DFT results

Q: What does HSE06 give for a neutral Tl-on-Co antisite in TlCoCl3 [P63/mmc] (30-atom cell)?
A: The computed E_LUMO − E_HOMO is 0.025 eV, the total spin magnetic moment of the cell is 14 μ_B and the largest on-site spin moment is 2.647 μ_B.

Task: estimate the HSE06+D3(BJ) result for a palladium dopant on a silicon site in silicon(IV) sulfide (SiS2) [P21/c] (1 in every 12 substituted).
Answer: computed E_LUMO − E_HOMO 1.619 eV

Q: What does GFN1-xTB (tight binding) give for Sn2Si5CGe6 [P1]?
A: The computed E_LUMO − E_HOMO is 0.023 eV.

Task: estimate the HSE06 result for a thallium dopant on a mercury site (site 2 of 2) in Hg3ZnSe4 [I-42m] (1 in every 12 substituted).
Answer: computed E_LUMO − E_HOMO 0.000 eV